Calculated properties

Nb4W2Ta3Mo (space group Amm2) was studied in r2SCAN, where its average bond length from Ta to its 8 closest atoms equals 2.830 Å.

TaNbW<sub>12</sub> (space group Cmmm) was studied in r2SCAN, where its average bond length from Ta to its 8 closest atoms equals 2.791 Å.